{"compound": "Er2Rh3Si", "space_group": "R-3m", "method": "r2SCAN", "bulk elastic modulus [GPa]": 160}
{"compound": "V2MnSe4S2", "space_group": "R3m, rhombohedral", "method": "r²SCAN+rVV10", "bulk elastic modulus [GPa]": 41}
{"compound": "Ag2SrBaSb2", "space_group": "P-3m1, trigonal", "method": "r²SCAN+rVV10", "bulk elastic modulus [GPa]": 48}
{"compound": "PdCaBa3", "space_group": "Pm-3m, cubic", "method": "r2SCAN", "bulk elastic modulus [GPa]": 17}
{"compound": "Mg5Au", "space_group": "Cmcm", "method": "r2SCAN", "bulk elastic modulus [GPa]": 46}
{"compound": "Al4Ir5Fe", "space_group": "P4/mmm, tetragonal", "method": "r2SCAN", "bulk elastic modulus [GPa]": 252}
{"compound": "BaLaMg17", "space_group": "R3m", "method": "r2SCAN", "bulk elastic modulus [GPa]": 36}
{"compound": "Cs2N3Br", "space_group": "P4/mbm, tetragonal", "method": "r²SCAN+rVV10", "bulk elastic modulus [GPa]": 19}